DFT results

Formula	System	Method	Remark	Result
Ge substituting for one Mo atom at a depth of 2.1 Å in Mo(110)	-	BEEF-vdW on rescaled rev-vdW-DF2 geometries	the same calculation in rev-vdW-DF2 missed its lab check on pure metals; run without spin, though it may be magnetic	ΔE_sub (Ge from Ge(s), Mo to Mo(s)) 0.26 eV; segregation energy E_seg with respect to the same type of site at a depth of 4.4 Å (negative if this site is favoured) 0.17 eV
Ta-doped stepped Rh(211) (one substitutional dopant in the top plane)	-	rev-vdW-DF2	this method missed its lab check on pure metals	ΔE_sub (Ta from Ta(s), Rh to Rh(s)) -1.40 eV; segregation energy E_seg with respect to the same type of site at a depth of 4.5 Å (negative if this site is favoured) 0.47 eV
Ti substituting for one Cu atom at a depth of 1.8 Å in Cu(100)	-	BEEF-vdW on rescaled rev-vdW-DF2 geometries	the same calculation in rev-vdW-DF2 missed its lab check on pure metals	ΔE_sub (Ti from Ti(s), Cu to Cu(s)) 0.09 eV; segregation energy E_seg with respect to the same type of site at a depth of 5.4 Å (negative if this site is favoured) -0.07 eV
As substituting for one Si atom at a depth of 5.1 Å in Si-terminated PtSi(011)	indexed with b < a < c	r2SCAN+rVV10 on rescaled rev-vdW-DF2 geometries	the same calculation in rev-vdW-DF2 missed its lab check on pure metals	reaction energy of As-for-Si substitution by AsH3 gas, with 3/2 H2(g) and solid Si as by-products 0.61 eV
Al_Ti substitutional defect in amorphous TiN	averaged over the different sites	PBEsol on r2SCAN geometries	not checked against measurements; a learned potential made the glass	substitution energy with bulk Al and bulk Ti as reference states 1.56 eV
C in place of one Ni atom 4.2 Å below the Al/Ni-terminated NiAl(110) surface	C relaxes off the site	RPBE on rescaled rev-vdW-DF2 geometries	the same calculation in rev-vdW-DF2 missed its lab check on pure metals	substitution energy E_sub with μ_C = E(CH4) − 2 E(H2) in the gas phase and μ_Ni from FM bulk Ni 4.92 eV
S replacing one Rh atom at a depth of 0.5 Å in Si-terminated RhSi(011) (MnP structure)	axis convention b < a < c, S relaxes away from the substitutional site	RPBE on rescaled rev-vdW-DF2 geometries	the same calculation in rev-vdW-DF2 missed its lab check on pure metals; metastable, as the impurity lies lower away from the site	formation energy of substitutional S on the Rh site relative to H2S(g) − H2(g) and Rh(s) 1.45 eV; segregation energy E_seg with respect to the same type of site at a depth of 3.3 Å (negative if this site is favoured) -1.74 eV
Ru_Ta substitutional defect in amorphous Ta2N	averaged over the different sites	PBEsol on r2SCAN geometries	not checked against measurements; a learned potential made the glass	substitution energy with bulk Ru and bulk Ta as reference states 1.16 eV
single As-for-Sc substitution 4.9 Å under the mixed Al–Sc termination of Al3Sc(111)	As displaced from the lattice site after relaxation	BEEF-vdW on rescaled rev-vdW-DF2 geometries	the same calculation in rev-vdW-DF2 missed its lab check on pure metals	reaction energy of As-for-Sc substitution by AsH3 gas, with 3/2 H2(g) and solid Sc as by-products 2.34 eV
Ta_Mo substitutional defect in amorphous MoN	averaged over the different sites	PBEsol on r2SCAN geometries	not checked against measurements; a learned potential made the glass	substitution energy with bulk Ta and bulk Mo as reference states -1.05 eV
O in place of one Si atom 0.4 Å below the Si-terminated TaSi2(10-12) surface	O relaxes off the site	rev-vdW-DF2	this method missed its lab check on pure metals	formation energy of substitutional O on the Si site relative to H2O(g) − H2(g) and Si(s) -0.66 eV; segregation energy E_seg with respect to the same type of site at a depth of 4.2 Å (negative if this site is favoured) -3.26 eV
single Hf-for-Co substitution 2.1 Å under the mixed Al–Co termination of CoAl(110)	-	rev-vdW-DF2	this method missed its lab check on pure metals	Hf-on-Co substitutional formation energy E_form with chemical potentials from the elemental solids (Co ferromagnetic) 1.09 eV; segregation energy E_seg with respect to the same type of site at a depth of 4.1 Å (negative if this site is favoured) -1.52 eV
substitutional N at the Si site 0.4 Å below the Sc-terminated ScSi(010) surface	axes c < a < b, N relaxes off the site	rev-vdW-DF2	this method missed its lab check on pure metals; run without spin, though it may be magnetic; a host atom moved far off its site	reaction energy of N-for-Si substitution by NH3 gas, with 3/2 H2(g) and solid Si as by-products 1.02 eV; segregation energy E_seg with respect to the same type of site at a depth of 5.4 Å (negative if this site is favoured) -0.54 eV
C54-TiSi2(111) slab with one Mg atom substituted at the Ti site 1.0 Å below its Si-terminated surface	unit cell with a < b < c	r2SCAN+rVV10 on rescaled rev-vdW-DF2 geometries	the same calculation in rev-vdW-DF2 missed its lab check on pure metals; the clean surface is partly reconstructed	ΔE_sub (Mg from Mg(s), Ti to Ti(s)) 1.84 eV; segregation energy E_seg with respect to the same type of site at a depth of 4.7 Å (negative if this site is favoured) -1.13 eV
B in place of one Ir atom 2.2 Å below the stepped Ir(211) surface	B relaxes off the site	RPBE on rescaled rev-vdW-DF2 geometries	the same calculation in rev-vdW-DF2 missed its lab check on pure metals; metastable, as the impurity lies over 1 eV lower away from the site	reaction energy of B-for-Ir substitution by BH3 gas, with 3/2 H2(g) and solid Ir as by-products 0.05 eV; segregation energy E_seg with respect to the same type of site at a depth of 4.6 Å (negative if this site is favoured) -0.63 eV
Ga substituting for one Ru atom 2.3 Å beneath the stepped Ru(10-15) surface	-	RPBE on rescaled rev-vdW-DF2 geometries	the same calculation in rev-vdW-DF2 missed its lab check on pure metals	reaction energy of Ga-for-Ru substitution by GaH3 gas, with 3/2 H2(g) and solid Ru as by-products -1.47 eV; segregation energy E_seg with respect to the same type of site at a depth of 3.9 Å (negative if this site is favoured) -0.21 eV
W_Ta substitutional defect in amorphous TaN	averaged over the different sites	r2SCAN meta-GGA	not checked against measurements; a learned potential made the glass	substitution energy with bulk W and bulk Ta as reference states 1.65 eV
substitutional S at the Ta site 1.3 Å below the Al-terminated Al3Ta(110) surface	S displaced from the lattice site after relaxation	rev-vdW-DF2	this method missed its lab check on pure metals; metastable, as the impurity lies over 1 eV lower away from the site	formation energy of substitutional S on the Ta site relative to H2S(g) − H2(g) and Ta(s) 1.32 eV; segregation energy E_seg with respect to the same type of site at a depth of 4.0 Å (negative if this site is favoured) 0.13 eV
Hf in place of one Co atom 3.8 Å below the Si-terminated CoSi2(111) surface	Hf relaxes off the site	BEEF-vdW on rescaled rev-vdW-DF2 geometries	the same calculation in rev-vdW-DF2 missed its lab check on pure metals; the thin clean slab is slightly more stable with its upper planes slid; a host atom moved far off its site	Hf-on-Co substitutional formation energy E_form with chemical potentials from the elemental solids (Co ferromagnetic) 1.88 eV
C in place of one Al atom 2.7 Å below the Al-terminated γ-TiAl(110) surface	indices of the four-atom cell, C relaxes off the site	RPBE on rescaled rev-vdW-DF2 geometries	the same calculation in rev-vdW-DF2 missed its lab check on pure metals; metastable, as a structure with a displaced host atom lies over 1 eV lower	formation energy of substitutional C at the Al site with respect to CH4(g) − 2 H2(g) and Al(s) 3.22 eV; segregation energy E_seg with respect to the same type of site at a depth of 5.5 Å (negative if this site is favoured) -0.16 eV
substitutional Ga at the Nb site 4.1 Å below the Si-terminated NbSi2(10-12) surface	-	r2SCAN+rVV10 on rescaled rev-vdW-DF2 geometries	the same calculation in rev-vdW-DF2 missed its lab check on pure metals	reaction energy of Ga-for-Nb substitution by GaH3 gas, with 3/2 H2(g) and solid Nb as by-products 2.63 eV
Ru-doped Ti(0001) (one substitutional Ru in the topmost layer)	-	rev-vdW-DF2	this method missed its lab check on pure metals; magnetic, but relaxed without spin	ΔE_sub (Ru from Ru(s), Ti to Ti(s)) -0.87 eV; segregation energy E_seg with respect to the same type of site at a depth of 4.5 Å (negative if this site is favoured) -0.29 eV
Ru in place of one Co atom in the top plane of the ferromagnetic Co(0001) surface	-	rev-vdW-DF2	this method missed its lab check on pure metals	Ru-on-Co substitutional formation energy E_form with chemical potentials from the elemental solids (Co ferromagnetic) 0.64 eV; segregation energy E_seg with respect to the same type of site at a depth of 4.0 Å (negative if this site is favoured) -0.13 eV
Ni/Si-terminated NiSi(010) with one Ni atom 5.0 Å below the surface replaced by C	axis convention b < a < c, C relaxes away from the substitutional site	BEEF-vdW on rescaled rev-vdW-DF2 geometries	the same calculation in rev-vdW-DF2 missed its lab check on pure metals	substitution energy E_sub with μ_C = E(CH4) − 2 E(H2) in the gas phase and μ_Ni from FM bulk Ni 4.56 eV
substitutional P at the Ti site 1.3 Å below the Al-terminated Al3Ti(110) surface	P displaced from the lattice site after relaxation	rev-vdW-DF2	this method missed its lab check on pure metals	reaction energy of P-for-Ti substitution by PH3 gas, with 3/2 H2(g) and solid Ti as by-products 1.48 eV; segregation energy E_seg with respect to the same type of site at a depth of 4.0 Å (negative if this site is favoured) 0.20 eV
Al_Si in δ-Ni2Si(100) (Ni termination, depth 0.6 Å)	indexed with b < a < c	rev-vdW-DF2	this method missed its lab check on pure metals; the clean slab may be magnetic	ΔE_sub (Al from Al(s), Si to Si(s)) 0.33 eV
one In atom replacing one Si atom 2.5 Å under the Si-terminated (112) face of MoSi2 in its tetragonal form	-	r2SCAN+rVV10 on rescaled rev-vdW-DF2 geometries	the same calculation in rev-vdW-DF2 missed its lab check on pure metals	reaction energy of In-for-Si substitution by InH3 gas, with 3/2 H2(g) and solid Si as by-products 0.44 eV; segregation energy E_seg with respect to the same type of site at a depth of 4.4 Å (negative if this site is favoured) 0.30 eV
Ru_Hf substitutional defect in amorphous Hf41Si11N48	averaged over the different sites	r2SCAN meta-GGA	not checked against measurements; a learned potential made the glass	substitution energy with bulk Ru and bulk Hf as reference states 3.50 eV
S-doped Pt(111) (one substitutional S in the topmost layer)	S displaced from the lattice site after relaxation	BEEF-vdW on rescaled rev-vdW-DF2 geometries	the same calculation in rev-vdW-DF2 missed its lab check on pure metals; metastable, as the impurity lies lower away from the site	formation energy of substitutional S on the Pt site relative to H2S(g) − H2(g) and Pt(s) -0.40 eV; segregation energy E_seg with respect to the same type of site at a depth of 4.6 Å (negative if this site is favoured) -1.34 eV
P-doped Pd(111) (one substitutional P in the topmost layer)	-	RPBE on rescaled rev-vdW-DF2 geometries	the same calculation in rev-vdW-DF2 missed its lab check on pure metals	reaction energy of P-for-Pd substitution by PH3 gas, with 3/2 H2(g) and solid Pd as by-products -1.46 eV; segregation energy E_seg with respect to the same type of site at a depth of 4.5 Å (negative if this site is favoured) -0.65 eV
substitutional Ni at the Ir site 0.6 Å below the Si-terminated IrSi(011) surface	indexed with b < a < c	rev-vdW-DF2	this method missed its lab check on pure metals	energy change on replacing one Ir with Ni (solid Ir and ferromagnetic solid Ni reservoirs) -0.04 eV; segregation energy E_seg with respect to the same type of site at a depth of 3.5 Å (negative if this site is favoured) -0.04 eV
single Al-for-Ti substitution 3.1 Å under the mixed Si–Ti termination of TiSi(210)	axes b < c < a	BEEF-vdW on rescaled rev-vdW-DF2 geometries	the same calculation in rev-vdW-DF2 missed its lab check on pure metals	ΔE_sub (Al from Al(s), Ti to Ti(s)) 2.49 eV; segregation energy E_seg with respect to the same type of site at a depth of 5.1 Å (negative if this site is favoured) -0.20 eV